Computed values

Hf2V2Zn3 [P6/mmm] was studied in DFT (r2SCAN), where its site magnetic moment (max.) equals 1.42 μB, its μ_0M_s equals 0.00 T, its absolute value of the spin polarization at E_F equals 0.00 % and its energy of the lowest non-ferromagnetic order relative to the ferromagnetic state equals -122.2 meV per magnetic atom.

Within DFT (r2SCAN), BaMn3NiAs3 [P4/nmm] is found to have a site magnetic moment (max.) of 3.92 μB, a μ_0M_s of 0.00 T, an absolute value of the spin polarization at E_F of 0.00 % and an energy of the lowest non-ferromagnetic order relative to the ferromagnetic state of -345 meV per magnetic atom.